We ran HSE06 hybrid DFT on Cd1 Pb4 Te5 (I4/mmm, tetragonal) and found that its computed band-gap energy is 0.65 eV.

When Cu1 In2 Pd5 (I4/mmm, tetragonal) is calculated with HSE06 hybrid DFT, the computed band-gap energy is 0.00 eV.